With r2SCAN, we obtain for a freestanding [110]-oriented nanowire, 0.45 nm in diameter, of Ir in Fm-3m (3 atoms per repeat) (remark: the relaxation wasn't fully converged; magnetic here, unlike the bulk, perhaps spuriously; functionals differ widely on its moments; a lower magnetic state may have been missed) a N(EF) of 1.12 states/(eV atom).

With RPBE on rescaled r2SCAN geometries, we obtain for a freestanding 0.61 nm thick membrane with (100) surface orientation, made of Al3Sc in Pm-3m (3 atomic layers, both faces Al-terminated) a N(EF) of 0.679 states/(eV atom).

With r2SCAN on PBEsol geometries, we obtain for randomly distributed O interstitials in Cu in Fm-3m (5.8 per 100 lattice sites) a N(EF) of 0.29 states/(eV atom).

With RPBE on rescaled r2SCAN geometries, we obtain for a freestanding [001]-oriented nanowire, 1 nm in diameter, of Si2Ti in Fddd (with a the shortest axis and c the longest, 48 atoms per repeat, as Ti16Si32) (remark: partly reconstructed from the ideal cut; functionals differ widely on its moments) a N(EF) of 0.498 states/(eV atom).

Calculations on a free-standing 0.78 nm thick (001) film of MoSi2 in I4/mmm (6 atomic layers, both faces Si-terminated and cut 1.29 Å above the next Mo layer, with 9.7 Cl atoms/nm² adsorbed in an ordered layer on the top face) with RPBE on rescaled r2SCAN geometries yield a Fermi-level DOS normalized per conductor atom of 0.661 states/(eV atom).

With r2SCAN on PBEsol geometries, we obtain for randomly placed interstitial C atoms in NiSi in Pnma (3.1 per 100 lattice sites, begun on the site that a DFT search chose) (remark: the interstitials may not be on their most stable site) a N(EF) of 0.28 states/(eV atom).

Calculations on H randomly substituted for N in NZr in Fm-3m (12.0 per 100 lattice sites, or 24% of the N sites) with PBEsol yield a N(EF) of 0.35 states/(eV atom).